- SiBr3N(CH3)2 surface species on a TaSi2(10-12) slab with silicon termination: r2SCAN+rVV10//rev-vdW-DF2 (remark: the same calculation in rev-vdW-DF2 missed its lab check on binding energies) harmonic Gibbs free energy of adsorption at 10 Pa and 200 °C 0.64 eV, harmonic Gibbs free energy of adsorption at 10 Pa and 300 °C 0.93 eV, harmonic Gibbs free energy of adsorption at 10 Pa and 400 °C 1.21 eV
- CH3C(CH2)CH3(ads) on RhAl(110) with Al/Rh termination: rev-vdW-DF2 (remark: this method missed its lab check on binding energies) harmonic Gibbs free energy of adsorption at 10 Pa and 200 °C 0.38 eV, harmonic Gibbs free energy of adsorption at 10 Pa and 300 °C 0.64 eV, harmonic Gibbs free energy of adsorption at 10 Pa and 400 °C 0.90 eV
- H2O/Ir(111): r2SCAN+rVV10//rev-vdW-DF2 (remark: the same calculation in rev-vdW-DF2 missed its lab check on binding energies) harmonic Gibbs free energy of adsorption at 10 Pa and 200 °C 0.37 eV, harmonic Gibbs free energy of adsorption at 10 Pa and 300 °C 0.58 eV, harmonic Gibbs free energy of adsorption at 10 Pa and 400 °C 0.78 eV
- TiI4 adsorbed on Si-terminated TiSi2(111) (Strukturbericht C54): r2SCAN+rVV10//rev-vdW-DF2 (remark: the same calculation in rev-vdW-DF2 missed its lab check on binding energies; some starts fell apart, so it may be short-lived) harmonic Gibbs free energy of adsorption at 10 Pa and 200 °C -0.06 eV, harmonic Gibbs free energy of adsorption at 10 Pa and 300 °C 0.21 eV, harmonic Gibbs free energy of adsorption at 10 Pa and 400 °C 0.48 eV